| Formula | Space group | Case | Functional | Remark | Result |
|---|---|---|---|---|---|
| orthorhombic copper germanium selenide | - | point defect Ru_Cu, site fraction 1/10 | DFT (PBEsol) | doubtful: it relaxed to a cell whose proportions differ from the given one's by over 8% | mean density of states in a window of roughly ±0.4 eV centred on EF 0.286 states/eV per atom |
| ScHf5C6 | C2/m | - | DFT (r2SCAN) | - | cell volume per atom 12.5 Å³/atom |
| monoclinic As5Ga7Sb2 | Cm | point defect Si_Sb (site 1 of 2), site fraction 1/6 | DFT (r2SCAN) | - | lattice parameter a 7.053 Å; b 4.075 Å; c 23.57 Å; mean distance between the dopant and its 4 nearest neighbours 2.385 Å; atomic volume change ΔΩ/Ω0 -1.680 % |
| orthorhombic BiHfTi | Pnma | - | DFT (PBEsol) | - | mean density of states in a window of roughly ±0.4 eV centred on EF 0.812 states/eV per atom; G_VRH 50.38 GPa; polycrystalline Young's modulus (Hill) 131.6 GPa; VRH Poisson's ratio 0.306; speed of sound (longitudinal, polycrystalline) 3.951 km/s; speed of sound (shear waves, polycrystal) 2.088 km/s |
| monoclinic Ag3Al2Zn4 | C2/m | neutral point defect Vac_Ag (next to 2 Ag, 3 Al and 7 Zn), 36-atom supercell | HSE03 | - | mean density of states in a window of roughly ±0.4 eV centred on EF 0.279 states/eV per atom |
| rhombohedral Al2As5BIn2 | R3m | point defect Hf_In (site 2 of 2), site fraction 1/8 | mBEEF | doubtful: it includes the strain energy of another functional's geometry | substitution energy E_sub 0.13 eV |
| monoclinic AgAuCuI4 | C2 | - | hybrid DFT (HSE06) | - | computed energy band gap 0.00 eV |
| Pt2Ni3Si2 | C2/m | - | SevenNet-0 (machine-learned potential) | - | G_VRH 45.24 GPa; polycrystalline Young's modulus (Hill) 126.1 GPa; VRH Poisson's ratio 0.393; speed of sound (longitudinal, polycrystalline) 4.697 km/s; speed of sound (shear waves, polycrystal) 1.969 km/s; elastic Debye temperature θD 284.5 K |
| hexagonal FrScSe2 | P63/mmc | (11-20) facet, film thickness 8.0 Å | DFT (PBEsol) | - | surface energy per unit area 0.35 J/m^2 |
| Ni3AsS | Pmc21 | (010) surface, 12.9 Å film | hybrid DFT (HSE06) | - | mean density of states in a window of roughly ±0.2 eV centred on EF 0.529 states/eV per atom |
| orthorhombic Ca2FP | Pmmn | (010) facet, film thickness 8.5 Å | hybrid DFT (HSE06) | - | computed direct gap Eg,dir 0.786 eV |
| Ca2Ni2Ge | C2/c | (100) surface, 8.9 Å film | DFT (LDA) | - | WF 2.98 eV |
| monoclinic Al2GeO7Si | Cc | neutral point defect Vac_O (site 3 of 7), 44-atom supercell | hybrid DFT (HSE06) | - | mean outward relaxation of the nearest neighbours around the defect -0.067 Å; greatest distance moved by any host atom 0.215 Å |
| tetragonal AuBr4Cs5 | I4/mmm | (110) facet, film thickness 14.4 Å | SCAN+rVV10 | - | ionization potential (IP) 5.17 eV |
| TaNb6Ru7 | P-1 | - | hybrid DFT (HSE06) | - | mean density of states in a window of roughly ±0.4 eV centred on EF 0.246 states/eV per atom |
| triclinic Cd3Hg3MgS7 | P1 | point defect Al_Cd (site 1 of 3), site fraction 1/6 | DFT (PBEsol) | - | substitution energy E_sub -0.53 eV |